{"formula": "Hg3Zn2Te5", "sg": "I-4m2", "case": "(100) face, 8.9 Å film", "xc": "r²SCAN", "surface energy per unit area [J/m2]": 0.20}
{"formula": "Co2PtNi2Al5", "sg": "P4/mmm", "case": "(110) face, 6.0 Å film", "xc": "r²SCAN", "surface energy per unit area [J/m2]": 1.98}